formula; system; theory; result; lab value
O2 Si1; slab cut parallel to the (101̄0) plane, about 7 Å thick, with S for the outermost O; revPBE; calculated smallest direct gap 1.279 eV; -
zincblende ZnSe; neutral Se vacancy (V_{Se}), 32-atom cell; HSE06@PBE; "calculated widest gap near the Fermi level 2.502 eV; calculated gap between filled and empty levels 2.502 eV"; undoped ZnSe (F-43m): band gap 2.6 eV (300 K)